Formula & Symmetry & Functional & Result \\
\hline
Br$_{4}$Cl$_{2}$Cs$_{2}$Sn & C2/m & r²SCAN+rVV10 & average net Bader charge per Cs atom 0.87 e; average net Bader charge per Sn atom 1.92 e; average net Bader charge per Br atom -0.59 e; average net Bader charge per Cl atom -0.65 e \\
intermetallic Mg$_{2}$AuZn & Cmcm & r2SCAN & average net Bader charge per Mg atom 1.55 e; average net Bader charge per Au atom -2.62 e; average net Bader charge per Zn atom -0.47 e \\